Simulation summary

We ran LDA on a Rh-for-Hf substitution in hexagonal hafnium diboride (substitution level 1/8) (remark: doubtful: it includes the strain energy of another functional's geometry) and found that its substitutional energy is 4.5 eV.

We ran PBEsol+SOC on the (110) surface of IrCo4 [I4/m] (7.9 Å film) and found that its work function is 4.4 eV.

When the (0 0 1) surface of Nb$_{3}$CN$_{2}$ [Immm] (18.8 Å thick film) is calculated with PET-OMat-S (machine-learned potential), the γ$_{surf}$ is 1.6 J m-2.

We ran SCAN+rVV10 on Ga$_{2}$Te$_{4}$Se [C2/m] (remark: doubtful: the cell isn't fully relaxed) and found that its volume per atom is 30 A^3/atom.

When Ti substituting for Ge in GeSb2Te4 [R3m] (1 in 7) is calculated with PBE0, the total magnetization of the cell is 2 μ_B and the largest single-site spin moment (m$_{max}$) is 1.008 μ_B.

We ran r2SCAN on the (110) surface of ScV4Ru5 [P4/mmm] (8.5 Å film) and found that its γ$_{surf}$ is 2.3 J m-2.

When a two-dimensional crystal of Mo$_{2}$Se$_{3}$Te [Pm] (N = 2 layers) is calculated with LDA (remark: doubtful), the work function is 5.4 eV.

We ran HSE06 on the (010) surface of In3GaPSb3 [Cm] (8.8 Å film) and found that its electron affinity (EA) is 3.6 eV.

When the (0 0 1) surface of InRhLa$_{4}$ [C2/c] (8.4 Å thick film) is calculated with PBEsol, the work function is 2.8 eV.

We ran mBEEF on the (010) surface of FeTi2Si2 [C2/m] (7.5 Å film) and found that its work function is 4.5 eV.

When PtPd$_{2}$Yb [P4/mmm] is calculated with LAK, the DOS near E$_{F}$ (about ±0.4 eV) is 0.738 states/eV per atom.

When a Mn-for-vanadium substitution (site 1 of 3) in RuMoV$_{6}$ [P4/mmm] (substitution level 1/24) is calculated with HSE06, the substitutional energy is 1.0 eV.